NbSn3SSe7 [P3m1] by r²SCAN+D3(BJ) -> elastic stiffness constant C33 32.93 GPa, elastic stiffness constant C44 10.20 GPa, ν_VRH 0.239
Rh3Cd2In [P4/mmm] by HSE06 -> elastic stiffness constant C33 201.7 GPa, elastic stiffness constant C44 97.71 GPa, ν_VRH 0.311, longitudinal wave velocity of the polycrystalline aggregate 4.715 km/s, S-wave velocity of the polycrystalline material 2.469 km/s, Debye temperature (elastic) 324.4 K
KHgTlCl6 [P312] by HSE06 -> elastic stiffness constant C33 13.56 GPa, elastic stiffness constant C44 5.28 GPa, ν_VRH 0.398, longitudinal wave velocity of the polycrystalline aggregate 2.254 km/s, S-wave velocity of the polycrystalline material 0.926 km/s, Debye temperature (elastic) 98.95 K
ZrCuSi [P63/mmc] by PBEsol -> elastic stiffness constant C33 145.4 GPa, elastic stiffness constant C44 109.8 GPa, ν_VRH 0.278, longitudinal wave velocity of the polycrystalline aggregate 6.223 km/s, S-wave velocity of the polycrystalline material 3.450 km/s, Debye temperature (elastic) 459.7 K
CaRuFeP2 [I-4m2] by PBEsol -> elastic stiffness constant C33 134.7 GPa, elastic stiffness constant C44 86.52 GPa, ν_VRH 0.195, longitudinal wave velocity of the polycrystalline aggregate 6.431 km/s, S-wave velocity of the polycrystalline material 3.958 km/s, Debye temperature (elastic) 529.4 K
Mn2P (dimanganese phosphide) [P63/mmc] by HSE06 -> elastic stiffness constant C33 503.9 GPa, elastic stiffness constant C44 141.1 GPa, ν_VRH 0.276, longitudinal wave velocity of the polycrystalline aggregate 7.696 km/s, S-wave velocity of the polycrystalline material 4.283 km/s, Debye temperature (elastic) 639.8 K
Li7Pt2 [P-31m] by PBEsol -> elastic stiffness constant C33 75.53 GPa, elastic stiffness constant C44 5.96 GPa, ν_VRH 0.407, longitudinal wave velocity of the polycrystalline aggregate 3.017 km/s, S-wave velocity of the polycrystalline material 1.194 km/s, Debye temperature (elastic) 163.0 K
MgTe [R3m] by PBEsol -> elastic stiffness constant C33 56.64 GPa, elastic stiffness constant C44 9.90 GPa, ν_VRH 0.358, longitudinal wave velocity of the polycrystalline aggregate 3.683 km/s, S-wave velocity of the polycrystalline material 1.730 km/s, Debye temperature (elastic) 180.1 K
Hf2NbGa2 [P4/mbm], on the lattice of Ta2NbGa2 by r²SCAN -> elastic stiffness constant C33 287.8 GPa, elastic stiffness constant C44 148.9 GPa, ν_VRH 0.267, longitudinal wave velocity of the polycrystalline aggregate 5.579 km/s, S-wave velocity of the polycrystalline material 3.145 km/s, Debye temperature (elastic) 408.9 K
Zr6RuSi2 [P-62m] by PBEsol -> elastic stiffness constant C33 149.8 GPa, elastic stiffness constant C44 69.68 GPa, ν_VRH 0.331, longitudinal wave velocity of the polycrystalline aggregate 5.432 km/s, S-wave velocity of the polycrystalline material 2.733 km/s, Debye temperature (elastic) 341.3 K
RuGe4 [P3121] by r²SCAN -> elastic stiffness constant C33 209.6 GPa, elastic stiffness constant C44 57.31 GPa, ν_VRH 0.326, longitudinal wave velocity of the polycrystalline aggregate 4.750 km/s, S-wave velocity of the polycrystalline material 2.415 km/s, Debye temperature (elastic) 311.0 K
ZrSn2S6 [P-31m] by vdW-DF2 -> elastic stiffness constant C33 26.21 GPa, elastic stiffness constant C44 5.42 GPa, ν_VRH 0.288
BaRa2Sc3Si3H3 [R3] by r²SCAN -> elastic stiffness constant C33 35.42 GPa, elastic stiffness constant C44 25.21 GPa, ν_VRH 0.288, longitudinal wave velocity of the polycrystalline aggregate 3.784 km/s, S-wave velocity of the polycrystalline material 2.066 km/s, Debye temperature (elastic) 233.4 K
Ni4Cd3Al [I4/mmm], on the lattice of Pd4Cd3Al by PBEsol -> elastic stiffness constant C33 77.28 GPa, elastic stiffness constant C44 38.92 GPa, S-wave velocity of the polycrystalline material 1.829 km/s, Debye temperature (elastic) 242.3 K
Hf3Zr3PtPd [R3] by PBEsol -> elastic stiffness constant C33 168.2 GPa, elastic stiffness constant C44 51.81 GPa, ν_VRH 0.389, longitudinal wave velocity of the polycrystalline aggregate 3.946 km/s, S-wave velocity of the polycrystalline material 1.685 km/s, Debye temperature (elastic) 211.1 K
Ir2PtAl3 [P4/mmm], constrained to the Co2PtAl3 lattice by PBEsol -> elastic stiffness constant C33 414.1 GPa, elastic stiffness constant C44 175.7 GPa, ν_VRH 0.330, longitudinal wave velocity of the polycrystalline aggregate 6.118 km/s, S-wave velocity of the polycrystalline material 3.079 km/s, Debye temperature (elastic) 444.6 K